Calculated properties

r2SCAN-D4//ωB97X-D3(BJ) run on gaseous MnCp(CO)(PH3), name: carbonyl(cyclopentadienyl)(phosphine)manganese (remark: the singlet is spin-contaminated, so the true gap may differ much; a ground state's spin is unsure) finished: relative electronic energy of the singlet (triplet = 0) = 0.25 eV
r2SCAN-D4//ωB97X-D3(BJ) run on gaseous MnCp(CO)(NH3), name: ammine(carbonyl)(cyclopentadienyl)manganese (remark: the singlet is spin-contaminated, so the true gap is probably about twice this; a ground state's spin is unsure) finished: relative electronic energy of the singlet (triplet = 0) = 0.18 eV
B2GP-PLYP-D3(BJ)//ωB97X-D3(BJ) run on gaseous In(NMe3)⁻, triplet, in loosely held pieces, anion of: (trimethylamine)indium (remark: the singlet is spin-contaminated, so the true gap is probably about twice this; another form is lower in this method) finished: relative electronic energy of the singlet (triplet = 0) = 0.14 eV